Simulation summary

Q: What does scalar-relativistic ωB97M-V give for an isolated neutral Tc–Pd atom pair (lowest electronic state found, relative to the separated-atom limit) (remark: not checked against measurements)?
A: The two-body interaction energy at 0.3 Å separation is 11558.3 eV, the two-body interaction energy at 0.35 Å separation is 7950.2 eV, the two-body interaction energy at 0.4 Å separation is 5470.7 eV, the two-body interaction energy at 0.45 Å separation is 3876.5 eV, the two-body interaction energy at 0.5 Å separation is 2842.1 eV and the two-body interaction energy at 0.6 Å separation is 1624.6 eV.

Task: estimate the DD-RSH-CAM result for Nb on Si's site in β-Si3N4 (space group P63/m) (remark: less sure for a partly filled d or f shell; this method missed its lab check).
Answer: ε(+1/0) − Ev 3.09 eV, Ec − ε(+1/0) 3.79 eV, ε(0/-1) − Ev 4.51 eV, Ec − ε(0/-1) 2.37 eV, ε(-1/-2) − Ev 5.96 eV and Ec − ε(-1/-2) 0.92 eV

Q: What does r2SCAN ΔSCF give for F_O-V_Si in low quartz (SiO2) (charge -1, atom: Si with 5 O at 1.67 to 1.83 Å and 1 Si at 2.50 Å, 1.8 Å from the defect) (remark: such values missed their lab check; the frozen core may make Si's shifts 10 to 20% too large)?
A: The Si 2p BE shift vs. pristine crystal is -1.37 eV, the initial-state contribution to the Si 2p core-level shift relative to the perfect crystal is -1.07 eV and the final-state relaxation contribution to the Si 2p BE shift from the perfect-lattice value is -0.30 eV.

Task: estimate the ωB97M-V//ωB97X-D3(BJ) result for gaseous Ti(SiMe3)Cl3 (name: trichloro(trimethylsilyl)titanium).
Answer: Ti(3d) character of the attached electron's orbital at the anion's equilibrium geometry 83 %, Cl(3p) character of the attached electron's orbital at the anion's equilibrium geometry 10 %, share of the attached electron's orbital in the relaxed anion not accounted for by the isolated atoms' occupied shells 6 % and root-mean-square orbital radius r_rms of the excess electron (relaxed anion) 1.2 Å

Q: What does r2SCAN give for Hf0.5Zr0.5O2 + 6.25 at.% Si (cation basis), orthorhombic Pbca, antipolar (-3% biaxial strain relative to the polar phase's (111) plane, lowest-energy orientation for this phase, one Hf15Zr15Si2O64 SQS cell) (remark: not checked against measurements; the monoclinic phase is strongly distorted)?
A: The energy difference ΔE w.r.t. the monoclinic (m) film is 66.6 meV per formula unit.

Q: What does ωB97M-V//ωB97X-D3(BJ) give for the gas-phase dissociative ionization e⁻ + BF3(NCMe) → BF3⁺ + MeCN + 2 e⁻ (NCMe: acetonitrile) (remark: not checked against measurements; unsure, as CCSD(T) disagrees)?
A: The thermochemical onset at 0 K is 15.53 eV.

Q: What does r2SCAN give for an added Mg atom in organosilicate glass (SiCOH), methyl-to-silicon ratio 2:3 (EF = E_CBM − Eg/2) (remark: not checked against measurements; the glass is a bond-switching model)?
A: The most stable charge state is 2 e.

Q: What does HSE06 on r2SCAN geometries give for a Ga atom (bonded to 5 O at 1.92 to 2.01 Å) in amorphous InGaZnO4 cooled from the melt at 3 K/ps (defect-free, melt-quenched sample 2) (remark: such values missed their lab check; a learned potential made the glass)?
A: The ⁷¹Ga QCC (C_Q) is 30.3 MHz.

Task: estimate the r2SCAN on HSE06 geometries result for Ni_In in cubic In2O3 (charge -1, spin 1, on the In site with 6 O at a mean 2.18 Å, about S6 symmetry, nucleus: Ni with 6 O at 2.15 Å, part of the defect and with the most spin).
Answer: net spin within the atom's Voronoi cell 1.696 electrons

Q: What does B2GP-PLYP-D3(BJ)//ωB97X-D3(BJ) give for gas-phase ion-pair production with cation rearrangement (e⁻ + CF3CO → CF3C⁺ + O⁻ + e⁻) (parent molecule: trifluoroacetyl radical) (remark: not checked against measurements)?
A: The thermochemical onset at 0 K is 15.15 eV.

Task: estimate the r2SCAN ΔSCF on r2SCAN+rVV10 geometries result for a C atom (bonded to 2 O and C, and to O of the surface) of intact adsorbed CF3COOH on bare α-Al2O3 (0001) substrate (surface concentration Γ = 0.73 nm⁻²) (remark: its lab check passed, but had no case like this; at best metastable, as a reacted form is lower; a bond of the surface opens).
Answer: C 1s binding energy (referenced to the vacuum level of the adsorbate-free surface, calibrated to one measured line) 294.79 eV

Task: estimate the vdW-DF2 result for EtOH adsorbed on W(110), with half a layer of O in threefold hollows (2×1) (not dissociated, surface concentration 0.88E14 cm-2).
Answer: shortest bond length between an O atom of the adsorbate and an W atom of the surface 2.43 Å

Q: What does detailed balance with unit sticking on optB88-vdW//rev-vdW-DF2 give for the CH2CF2 adsorbate on Ir(111) (remark: the same calculation in rev-vdW-DF2 missed its lab check on binding energies)?
A: The log10 of the thermal desorption rate constant k_des in s⁻¹ at 200 °C is 2.5, the log10 of the thermal desorption rate constant k_des in s⁻¹ at 300 °C is 5.0 and the log10 of the thermal desorption rate constant k_des in s⁻¹ at 400 °C is 6.8.

Q: What does r2SCAN give for tungsten at the coincidence interface joining Cu(111) to bcc Ta(110) (one impurity atom per 0.78 nm², near-coincidence match of 14:10 surface cells, in-plane rotation 10.2°, misfit accommodated by straining the tantalum 3.1% and -2.7%) (remark: not checked against measurements; an idealized interface, with no sites tried inside the Ta; the conductor would break within itself first)?
A: The solute energy on the Ta cleavage surface minus that on a substitutional site in bulk Cu (negative means segregation) is -0.28 eV.

Q: What does PBE0-D3(BJ)/SMD//B3LYP-D4 give for F⁻-mediated hydrolysis of the Si–Ge linkage in the SiGe model compound SiH2(GeH3)-GeH3 under aqueous conditions (with 3 extra water molecules treated explicitly, 1 mol L⁻¹ etchant, direct pathway involving no adduct) (remark: this method missed its lab check; the change with temperature is unreliable; ωB97M-V's barriers for Ge and SiGe are far above those from measured etch rates)?
A: The common logarithm of the transition-state theory (TST) rate per bond per second in 1 molar etchant at 80 °C is -2.7.

Task: estimate the transition-state theory on r2SCAN+rVV10 result for the reaction Mo(NtBu)2(NMe2)2 → Mo(NtBu)(NMe2)2* + NtBu* (Mo(NtBu)2(NMe2)2 = bis(tert-butylimido)bis(dimethylamido)molybdenum) at a full inhibitor layer of acetic acid (bound by AcOH → C2H3O* + O* + ½ H2; 3.9 per nm²), less one molecule per cell, on clean (110) surface of molybdenum (supercell area 1.54 nm², p_gas = 10 Pa) (remark: not checked against measurements; from a constrained structure, not a true saddle; the inhibitors move aside, over an unknown barrier; with estimated vibrations).
Answer: log10 of the net rate per site in s⁻¹ at 150 °C, ignoring competing reactions -9.3, log10 of the net rate per site in s⁻¹ at 250 °C, ignoring competing reactions -8.7 and log10 of the net rate per site in s⁻¹ at 350 °C, ignoring competing reactions -8.3

Task: estimate the r2SCAN+rVV10 result for vacancy-compensated B-doped Pca2₁ HfO2, B on 6.25% of cation sites and vacancies on 1.56% of O sites (zero external stress, one special quasi-random Hf30B2O63 cell, domain-wall-free switching with interchange of the spacer and polar layers) (remark: not checked against measurements).
Answer: energy difference between the reversed and initial states at fixed dopant positions 79.9 meV per formula unit and ferroelectric polarization Ps along c, half of the total reversal 2P_s 40.8 μC cm⁻²

Task: estimate the RPBE at r2SCAN's lattice result for S on N's site next to interstitial N in wurtzite GaN (space group P63mc) (charge 0, Cs symmetry, local vibrational mode: the 3rd highest of 4, an asymmetric Ga-S-Ga stretch, in a phonon gap) (remark: its lab check passed, but had no case like this).
Answer: mode frequency (harmonic) 510 cm-1

Q: What does r2SCAN ΔSCF on r2SCAN+rVV10 geometries give for an N atom (bonded to H, and to 3 Si of the surface) of intact adsorbed NH on bare CoSi2(111) slab whose topmost trilayer is Si–Co–Si (surface concentration Γ = 0.91 nm⁻²) (remark: its lab check passed, but had no case like this; a bond of the surface opens)?
A: The BE(N 1s) relative to the Fermi edge with single-line experimental calibration is 398.18 eV.

Task: estimate the LDA on r2SCAN+rVV10 geometries result for a free-standing (0001) film of 4 cation layers cut from hexagonal (P-3m1) La2O3 (bare slab, lateral cell dimensions optimized, areas based on the original cut, indices in the 3.9 × 3.9 × 6.1 Å basis) (remark: not checked against measurements).
Answer: surface energy γ (mean of both faces) 0.8 J m⁻², energy relative to the bulk hexagonal (P-3m1) phase 351.4 meV per cation and magnitude of the vacuum-level step across the film 0.01 eV

Task: estimate the r2SCAN on r2SCAN+rVV10 geometries result for a freestanding ZrO2 membrane with (101) faces and 4 cation layers, derived from the polar oIII polymorph (Pca2_1) (polar along c, F⁻ addition (positive face) paired with O-to-F exchange (negative face), 1 of each per cell, in-plane area 37 Å²) (remark: not checked against measurements).
Answer: surface energy γ (mean of both faces, relative to the crystal and free HF and H2O at 0 K) 1.0 J m⁻², ΔE vs. bulk m-phase (P21/c) and free HF and H2O at 0 K 624.9 meV per cation, energy of the parent bulk crystal relative to the bulk monoclinic (P21/c) phase 50.0 meV per cation, per-pair energy of placing charges on the bare film's surfaces by reaction with HF and elimination of H2O (negative means energetically favourable) -3.461 eV and difference in vacuum energy level, positively poled face minus negatively poled face -0.69 eV

Q: What does RPBE on rescaled r2SCAN geometries give for a suspended 0.83 nm diameter [110]-oriented nanowire of Ta (space group Im-3m, cubic) (14 atoms per unit cell, T = 300 K, transport along the wire axis) (remark: not checked against measurements; functionals differ widely on its moments)?
A: The ballistic conductance Gb is 6.08 G₀, the ballistic conductance per unit cross-sectional area is 0.853 ×10¹⁵ S/m², the ballistic conductance per area normalized to the bulk value is 0.507 and the σ/σ_bulk in the constant relaxation time approximation with τ = τ_bulk is 0.274.

Task: estimate the HISS result for a dangling orbital on arsenic back-bonded to two Ga atoms close to where Al2O3 meets the As-terminated (001) face of GaAs (0.7 Å into the GaAs from interface 1, the upper As-terminated (001) face of GaAs against Al2O3, total charge +1, reaction: As-H + H in a bond of the channel → bare As + H2) (remark: one path at one site in one model; the bonds that change differ from those named; an end point may not be fully relaxed; the path dips below its start; the reactants have a lower arrangement; not checked against measurements).
Answer: reactant-state energy relative to the separated neutral dangling bond, H2 gas molecule and hole at the top of the GaAs valence band -0.35 eV

Q: What does r2SCAN-D4//ωB97X-D3(BJ) give for the gas-phase DI channel e⁻ + SiHFBrI → 2e⁻ + SiHFI⁺ + Br (remark: not checked against measurements)?
A: The thermochemical onset at 0 K is 11.78 eV.

Task: estimate the transition-state theory on optB88-vdW//r2SCAN+rVV10 result for tetrakis(dimethylamido)hafnium adsorbed on a full inhibitor layer of acetylacetone (enol) (bound by Hacac → C5H7O2* + ½ H2; 2.7 per nm²) on clean (0001) surface of cobalt (1.47 nm² supercell) (remark: not checked against measurements; with estimated vibrations).
Answer: Arrhenius parameter Ea of molecular desorption at 250 °C 0.79 eV, log10(k_des/s⁻¹) for molecular desorption at 150 °C 9.7, log10(k_des/s⁻¹) for molecular desorption at 250 °C 11.5 and log10(k_des/s⁻¹) for molecular desorption at 350 °C 12.7

Q: What does HSE06-D3(BJ)//r2SCAN+rVV10 give for the etch step (*Si)Si(OH)3 + H2O(g) + H2O(g) → *SiH + H2O(g) + Si(OH)4(g) (H2O breaking the last Si-Si back bond, with a second H2O as the proton's relay; once the site has reacted with 2 H2O) on (111) surface of silicon with every outermost atom terminated by a single hydrogen atom (1.15 nm² surface cell) (remark: not checked against measurements)?
A: The energy of co-adsorption of both molecules prior to reaction (exothermic negative) is -0.99 eV.

Q: What does rev-vdW-DF2 give for one boron atom incorporated on the silicon sublattice of Ti5Si3 at 2.6 Å below the Si/Ti-terminated (0001) face?
A: The height h of B above the top atoms of the bare surface is -2.63 Å, the distance of B from the ideal lattice position is 0.13 Å, the B–Ti NN distance is 2.39 Å, the q_Bader(B) is -1.74 e and the Δr_max (host atoms) is 0.20 Å.

Q: What does r2SCAN ΔSCF on HSE06 geometries give for an O atom (bonded to 2 Al at 1.84 to 1.92 Å and 1 Zr at 2.10 Å; 2.2 Å from the defect's centre; 0.4 Å into the amorphous Al2O3 from the interface) at an O vacancy (charge +2; 0.6 Å into the amorphous ZrO2 from the interface) in a stack of amorphous ZrO2 on amorphous Al2O3 (remark: atoms' shifts narrowly missed their lab check; one small model of the interface; includes a wider rearrangement of the stack)?
A: The O 1s BE shift vs. the same atom without the defect is 1.21 eV.

Task: estimate the CCSD(T)//ωB97X-D3(BJ) result for the dissociation of SeO(OH) into Se(OH) and O in the gas phase (remark: not checked against measurements).
Answer: energy required to break the bond at T = 0 K 4.11 eV

Q: What does PBEsol give for wurtzite GaN with Lu on 8.33% of the cation sites ((0001) film at -3% biaxial strain, one quasi-random Ga44Lu4N48 cell, uniform polarization reversal through the layered hexagonal structure) (remark: not checked against measurements)?
A: The ferroelectric switching barrier is 601.4 meV per formula unit, the energy difference between the reversed and initial states at fixed dopant positions is 0.0 meV per formula unit and the ferroelectric polarization Ps along c, half of the total reversal 2P_s is 141.6 μC cm⁻².

Q: What does PW6B95-D3(BJ)//ωB97X-D3(BJ) give for Al(CH3)2Cl + Si2H6 → Al(SiH3)(CH3)Cl + SiH3CH3 (silylation, gas phase) (remark: not checked against measurements)?
A: The activation enthalpy ΔH‡ at 298 K for the singlet pathway from isolated reactants is 122.0 kJ/mol.

Q: What does B3LYP-D4/C-PCM give for the 2nd TS of Ge-O scission in GeO2 wet etching (etchant HCl, water solvent, cluster model GeCl(OH)2-OGeH3) (3 further explicit waters, etchant at 1 mol/L, its parts already together, associative path; at this point: H transfer)?
A: The Ge–O(leaving group) distance is 1.889 Å and the imag. freq. (abs. value) is 605 cm-1.